PET-OMAD-S (machine-learned potential) gives Sn₄GeC₃ (space group P4̄3m, cubic) an incompressibility of 99 GPa.
PET-MAD-S 1.6+D3(BJ) (machine-learned potential) gives W₂Se₃Te (space group C2/m, monoclinic) an incompressibility of 42 GPa.
DFT-r2SCAN predicts that PtCu₃ (space group Pm3̄m, cubic) has an incompressibility of 190 GPa.
DFT (LDA) gives Na₃LiCl₄ (space group Pm3̄m, cubic) an incompressibility of 34 GPa.
PET-OMAD-S (machine-learned potential) predicts that In₂GaAsP₂ (space group Cc, monoclinic) has an incompressibility of 65 GPa.
GFN1-xTB (tight binding) predicts that Ge₉Si (space group R3m, rhombohedral) has an incompressibility of 69 GPa.
PET-OMat-S (machine-learned potential) gives Sr₄Al₃GaSi₄H₄ (space group P3m1, trigonal) an incompressibility of 51 GPa.
DFT-PBEsol predicts that SrPdPtAs₂ (space group P4/nmm, tetragonal) has an incompressibility of 111 GPa.
PET-MAD-S 1.6 (machine-learned potential) predicts that Mg6AlSn (space group P-6m2) has an incompressibility of 44 GPa.
PET-OMat-S+D3(BJ) (machine-learned potential) gives Hg₂ZnS₂Se (space group P3m1, trigonal) an incompressibility of 56 GPa.
SevenNet-l3i5 (machine-learned potential) predicts that Hg₂SSe (space group P3m1, trigonal) has an incompressibility of 45 GPa.
MACE-MPA-0 (machine-learned potential) gives Sn₂GeSi₅ (space group R3m, rhombohedral) an incompressibility of 72 GPa.
rigid-ion Morse (force field) predicts that Ti₃SnO₈ (space group C222, orthorhombic) has an incompressibility of 183 GPa.
PET-OMAD-S+D3(BJ) (machine-learned potential) predicts that ZrPtS₂Se₂ (space group Pm, monoclinic) has an incompressibility of 53 GPa.
MACE-MPA-0 (machine-learned potential) gives BaSr₂Ti₃O₉ (space group P3m1, trigonal) an incompressibility of 121 GPa.
PET-MAD-S 1.6 (machine-learned potential) predicts that Cd2InGa3S8 (space group C2) has an incompressibility of 40 GPa.